Computed values

Crystal & System & Functional & Remark & Thermodynamic threshold (T = 0 K) [eV] \\
\hline
gas-phase electron-impact dissociative ionization e + SiHClBr2 → SiClBr2⁺ + H + 2e & - & CCSD(T)//ωB97X-D3(BJ) & not checked against measurements & 11.47 \\
gas-phase dissociative electron attachment e⁻ + Cu(OH)(Me-amd) → Cu(Me-amd)⁻ (rearranged) + OH & Me-amd: N,N'-dimethylacetamidinato & PBE0-D3(BJ)//ωB97X-D3(BJ) & not checked against measurements; the double hybrid and the other functionals disagree & 2.36 \\
ionizing electron collision that splits a free VF molecule to give F + V⁺ + 2e & - & PBE0-D3(BJ)//ωB97X-D3(BJ) & not checked against measurements & 12.29 \\
gas-phase dissociative electron attachment e⁻ + SnMe3(O2CH) → SnMe3⁻ + O2CH & - & ωB97M-V//ωB97X-D3(BJ) & not checked against measurements & 2.76 \\
gas-phase dissociative ionization e⁻ + Ru(EtCp)Et(CO)2 → Ru(EtCp)Et(CO)⁺ + CO + 2 e⁻ & - & r2SCAN-D4//ωB97X-D3(BJ) & not checked against measurements & 8.65 \\
gas-phase dissociative ionization e⁻ + TiCpCl3 → TiCpCl2 + Cl⁺ + 2 e⁻ & - & r2SCAN-D4//ωB97X-D3(BJ) & not checked against measurements & 16.89 \\
gas-phase dissociative ionization e⁻ + Hf(OtBu)3 → Hf(OtBu)2⁺ + OtBu + 2 e⁻ & - & PBE0-D3(BJ)//ωB97X-D3(BJ) & not checked against measurements & 10.68 \\
gas-phase dissociative ionization e⁻ + PH2(iPr) → PH2⁺ + iPr + 2 e⁻ & - & r2SCAN-D4//ωB97X-D3(BJ) & not checked against measurements & 12.66 \\
gas-phase dissociative electron attachment e⁻ + GeH2(SMe2) → GeH2⁻ + Me2S & - & B2GP-PLYP-D3(BJ)//ωB97X-D3(BJ) & not checked against measurements & 0.01 \\
SbHF⁻ + H dissociation channel of electron attachment to an isolated SbH2F molecule & - & CCSD(T)//ωB97X-D3(BJ) & not checked against measurements & 1.35 \\
gas-phase dissociative electron attachment e⁻ + SiI(NMe2)2 → SiI(NMe2)⁻ + NMe2 & - & r2SCAN-D4//ωB97X-D3(BJ) & not checked against measurements & 1.22 \\
the gas-phase dissociative ionization e⁻ + FeF(CO)4 → FeF(CO)3⁺ + CO + 2 e⁻ & - & B2GP-PLYP-D3(BJ)//ωB97X-D3(BJ) & not checked against measurements & 9.08 \\
electron-induced loss of a singly charged chlorine cation from gas-phase TaF2Cl2 leaving neutral TaF2Cl and 2 free electrons & - & PBE0-D3(BJ)//ωB97X-D3(BJ) & not checked against measurements & 17.29 \\
polar dissociation of an isolated GaBrI molecule to GaBr⁺ and I⁻ by electron impact & - & CCSD(T)//ωB97X-D3(BJ) & not checked against measurements & 7.54 \\
polar dissociation of an isolated H2Se molecule to SeH⁺ and H⁻ by electron impact & - & PBE0-D3(BJ)//ωB97X-D3(BJ) & not checked against measurements & 12.43 \\
the gas-phase dissociative electron attachment e⁻ + NiPr2 → CH3CHNCH(CH3)2 + CH3⁻ & parent molecule: diisopropylaminyl radical & CCSD(T)//ωB97X-D3(BJ) & not checked against measurements & 0.69 \\